Sn2TiSe6, In(Sn) in a sheet, substitution level 1/6 / PBE / cell length a: 3.730 Å / length of lattice vector b: 19.89 Å / geometric thickness (center to center of the outermost atoms): 3.384 Å / mean dopant–neighbour distance over the 6 closest atoms: 2.793 Å / relative change in area per atom: -0.350 %
BiSb3Te6 (P1), Cl substituting for Te (site 3 of 6), 1 in 18 / r2SCAN+D3(BJ) / cell length a: 4.311 Å / length of lattice vector b: 7.504 Å / cell parameter along the c axis: 10.61 Å / mean dopant–neighbour distance over the 6 closest atoms: 3.217 Å / relative variation of the volume per atom: -0.427 %
Zn4ZrP2As2 (P4/mmm), Ge substituting for As (8-fold site), 12.5% Ge / PBE / cell length a: 3.956 Å / cell parameter along the c axis: 11.54 Å / mean dopant–neighbour distance over the 8 closest atoms: 2.612 Å / relative variation of the volume per atom: -0.379 %
trigonal Al2Nb3TiC2 (#156) / r2SCAN / cell length a: 3.085 Å / cell parameter along the c axis: 13.93 Å
hexagonal SiC (#187) / PBEsol / cell length a: 3.068 Å / cell parameter along the c axis: 5.356 Å / density ρ: 3.050 g/cm³ / avg. NN distance rNN: 1.758 Å / average nearest-neighbor distance around Si (CN = 3): 1.897 Å; vs lab value: SiC (4H, P63mc): density = 3.21 g/cm³
CrFeN2 (P3m1), S substituting for N (next to 1 Cr and 3 Fe), 25% S / PBE / cell length a: 3.211 Å / cell parameter along the c axis: 4.930 Å / mean dopant–neighbour distance over the 4 closest atoms: 2.216 Å / relative variation of the volume per atom: 9.427 %
AlTa3C2 MAX phase / r2SCAN / cell length a: 3.090 Å / cell parameter along the c axis: 19.22 Å; vs lab value: a = 3.09, c = 19.15 Å (MAX phase)
RhCuAl2 (P4/mmm) / PBE / cell length a: 3.001 Å / cell parameter along the c axis: 6.025 Å
Si4C (I-4m2) / r2SCAN / cell length a: 3.519 Å / cell parameter along the c axis: 25.43 Å
TaNbC2 (P1) / PBEsol / cell length a: 3.143 Å / length of lattice vector b: 5.446 Å / cell parameter along the c axis: 8.313 Å
triclinic InScSiGeO7 (#1) / PBE / cell length a: 4.872 Å / length of lattice vector b: 5.505 Å / cell parameter along the c axis: 5.509 Å
monoclinic PtCo2Fe3 (#10) / PBE / cell length a: 3.949 Å / length of lattice vector b: 3.252 Å / cell parameter along the c axis: 6.159 Å / density ρ: 10.65 g/cm³ / avg. NN distance rNN: 2.496 Å / average nearest-neighbor distance around Pt (CN = 14): 2.730 Å